DFT results

r²SCAN run on SrMg2InSn (space group I4mm) finished: reflectance (450 nm) = 45 %, reflectance (550 nm) = 53 %, reflectance (633 nm) = 58 %, reflectance (650 nm) = 57 %
r²SCAN run on tetragonal Ho₂Au₂Sn (space group P4₂/mnm) finished: reflectance (450 nm) = 58 %, reflectance (550 nm) = 62 %, reflectance (633 nm) = 59 %, reflectance (650 nm) = 59 %
r²SCAN run on trigonal BaSrAl₂Ge₂ (space group P-3m1) finished: resistivity times mean free path along worst axis = 36.8 ×10⁻¹⁶ Ω m²
r²SCAN run on cubic UAu₂In (space group Fm-3m) finished: magnetic moment = 0.00 μB per atom
r²SCAN run on La6Ti3S14 (space group P3) finished: mean Bader basin volume (La) = 20.9 Å³, mean Bader basin volume (Ti) = 10.2 Å³, mean Bader basin volume (S) = 28.1 Å³
r2SCAN+rVV10 run on rhombohedral YInSe₃ (space group R3m) finished: hole mass (in the ab plane) = 0.67 m_e, hole mass (along c) = 5.1 m_e
HSE06 run on monoclinic MnGa₂I₂Cl₆ (space group C2/m) finished: theoretical least direct gap = 3.84 eV, theoretical band gap with spin-orbit coupling = 3.64 eV
r²SCAN run on NiGaAl (space group Pnma) finished: reflectance (450 nm) = 41 %, reflectance (550 nm) = 47 %, reflectance (633 nm) = 53 %, reflectance (650 nm) = 56 %
r²SCAN run on Mg15ZnO16 (space group P4/mmm) finished: distance to the next valence band = 0.14 eV
r²SCAN run on CaYIr2Al (space group Imm2) finished: mean Bader basin volume (Ca) = 12.9 Å³, mean Bader basin volume (Y) = 15.7 Å³, mean Bader basin volume (Ir) = 31.3 Å³, mean Bader basin volume (Al) = 9.7 Å³
r2SCAN+rVV10 run on tetragonal Sn₃AsSe₂ (space group I4/mmm) finished: states at the Fermi level per eV per atom of its element (Sn 5s) = 0.13, states at the Fermi level per eV per atom of its element (Sn 5p) = 0.15, states at the Fermi level per eV per atom of its element (As 4s) = 0.024, states at the Fermi level per eV per atom of its element (As 4p) = 0.41, states at the Fermi level per eV per atom of its element (Se 4p) = 0.21
r²SCAN run on monoclinic LaFePdSb₂ (space group P2₁/m) finished: resistivity times mean free path along worst axis = 47.9 ×10⁻¹⁶ Ω m²
r²SCAN run on tetragonal Ca₂NiAl₄Si₂ (space group I4/mmm) finished: electrons per atom (filled shells, Ni 3d) = 8.9, band centre from the Fermi level (filled shells, Ni 3d) = -2.93 eV, electrons per atom (filled shells, Al 3p) = 2.2, band centre from the Fermi level (filled shells, Al 3p) = -4.30 eV, electrons per atom (filled shells, Si 3p) = 3.6, band centre from the Fermi level (filled shells, Si 3p) = -2.97 eV
r²SCAN run on Au4Zn3 (space group Im-3m) finished: interband ε2 (0.5 eV) = 70, interband ε2 (0.75 eV) = 61, interband ε2 (1 eV) = 43, interband ε2 (1.25 eV) = 19, interband ε2 (1.5 eV) = 11, interband ε2 (2 eV) = 7.6
r²SCAN run on cubic Mg₃Ni₂Zn (space group Fd-3m) finished: unscreened plasma energy of free electrons = 4.00 eV, lowest plasmon = 12.11 eV, plasmonic quality −ε1/ε2 at 633 nm = 0.63, sunlight absorbed by an opaque piece = 32 %, daylight through a 10 nm film = 24 %, mean interband ε2 from 800 to 2500 nm = 34
r2SCAN+rVV10 run on RbTl2TcBr8 (space group P2/m) finished: field gradient Vzz (Tc) = -2.23 ×10²¹ V/m², field gradient's asymmetry (Tc) = 0.32, quadrupole coupling size (Tc) = 6.97 MHz, highest NQR line (Tc) = 1.15 MHz
r2SCAN+U run on tavorite LiFe(PO₄)(OH) finished: elastic constant (C24) = 9.1 GPa, elastic constant (C25) = 6.3 GPa, elastic constant (C26) = -4.1 GPa, elastic constant (C34) = -3.2 GPa, elastic constant (C35) = -4.8 GPa, elastic constant (C36) = 2.6 GPa
r²SCAN run on tetragonal Zr₂FePt₉ (space group P4/mmm) finished: theoretical band gap = 0.00 eV
r²SCAN run on rhombohedral Fe₃Co₅ (space group R-3m) finished: permittivity at 633 nm (ε1) = -2.4, permittivity at 633 nm (ε2) = 17
r²SCAN run on SrCo2Si (space group P63/mmc) finished: electrons per atom (filled shells, Co 3d) = 7.9, band centre from the Fermi level (filled shells, Co 3d) = -2.55 eV, electrons per atom (filled shells, Si 3p) = 3.6, band centre from the Fermi level (filled shells, Si 3p) = -3.30 eV
r²SCAN run on rhombohedral Li₂PbP₂O₇ (space group R32) finished: energy above hull = 60 meV/atom, cohesive energy = 5.02 eV/atom, density = 3.78 g/cm³, formation energy with spin-orbit coupling = -2.268 eV/atom
r2SCAN+U run on rhombohedral Mn₂O₃ (space group R-3) finished: mean Bader basin volume (Mn) = 8.2 Å³, mean Bader basin volume (O) = 11.2 Å³
HSE06 run on orthorhombic CaV₂O₅ (space group Cmcm) finished: theoretical least direct gap = 3.58 eV
r²SCAN run on cubic Ra₂ScPaO₆ (space group Fm-3m) finished: mean Bader basin volume (Ra) = 25.9 Å³, mean Bader basin volume (Sc) = 8.5 Å³, mean Bader basin volume (Pa) = 15.1 Å³, mean Bader basin volume (O) = 14.3 Å³